monoclinic TaInSr2O6 in C2/m
functional: r²SCAN
calculated density: 7.00 g/cc
decomposition energy ΔE_d (compound minus competing phases): -39 meV atom⁻¹
E_coh: 6.07 eV per atom

monoclinic vanadyl dibromide in C2
functional: r2SCAN+rVV10
formation energy: -1.65 eV per atom

monoclinic Ti3AlN5 in Cm
functional: r²SCAN
theoretical energy gap: 1.30 eV

hexagonal LaHTe in P-6m2
functional: r²SCAN
formation energy: -1.49 eV per atom

triclinic Au4Tl3Te3 in P-1
functional: PBEsol
theoretical energy gap: 0.00 eV

RbMn4AsSe3 in Amm2, transition: Néel
functional: r2SCAN+rVV10 fit to orders
T_N^MF (total-energy mapping): 1553 K
θ_CW (fit to energies of magnetic configurations): -2615 K
spin-wave bandwidth (total-energy mapping method): 176 meV
spin-wave velocity (total-energy mapping): 50.1 km s⁻¹

orthorhombic NiCr2Si6 in C222
functional: PBE
net magnetization: 0.00 μB/atom

UAsTe in I4/mmm
functional: r²SCAN
formation energy: -1.02 eV per atom

orthorhombic SrCs2BrCl3 in Pnma
functional: r²SCAN
net magnetization: 0.00 μB/atom

tetragonal MoNbSr2O6 in P4/mbm
functional: r²SCAN
calculated density: 5.92 g/cc
decomposition energy ΔE_d (compound minus competing phases): 16 meV atom⁻¹
E_coh: 6.17 eV per atom
electronic density of states at the Fermi level N(E_F): 0.12 per eV per atom

orthorhombic AuNa2As in Cmcm
functional: PBE
V/N: 23.2 Å³ per atom

MnPd2F6 in P42/mnm
functional: r²SCAN
theoretical energy gap: 0.76 eV